DFT results

At the r2SCAN+SOC level, Hf3Ta4C7 (space group C2/m) shows a density of electronic states g(E) within roughly 0.4 eV on either side of the Fermi level of 0.228 states/eV per atom.